According to r2SCAN, colusite Cu13Ge3MoS16 has an unscreened Drude plasma energy of 1.35 eV, a lowest-energy plasmon of 19.34 eV, a solar absorptivity of the opaque material of 69 %, a daylight transmittance of a 10 nm film of 44 % and a ⟨ε_2^inter⟩ (800–2500 nm) of 3.4.
According to r2SCAN, tetragonal ZnHfCa in P4/nmm has an unscreened Drude plasma energy of 3.63 eV, a minimum Drude plasma frequency over polarization directions of 1.65 eV, a lowest-energy plasmon of 12.82 eV, a plasmonic quality factor −ε_1/ε_2 at 633 nm of 0.42, a solar absorptivity of the opaque material of 44 % and a daylight transmittance of a 10 nm film of 35 %.
At the r2SCAN level, orthorhombic Ti5Si2Bi2 in Cmce shows an unscreened Drude plasma energy of 1.80 eV, a minimum Drude plasma frequency over polarization directions of 1.58 eV, a lowest-energy plasmon of 17.59 eV, a solar absorptivity of the opaque material of 47 %, a daylight transmittance of a 10 nm film of 29 % and a spectral width of the hyperbolic regime of 0.00 eV.
At the r2SCAN level, CaMg6Ga2 in P4/mmm shows an unscreened Drude plasma energy of 5.38 eV, a minimum Drude plasma frequency over polarization directions of 4.89 eV, a lowest-energy plasmon of 11.65 eV, a plasmonic quality factor −ε_1/ε_2 at 633 nm of 0.96, a solar absorptivity of the opaque material of 25 % and a daylight transmittance of a 10 nm film of 20 %.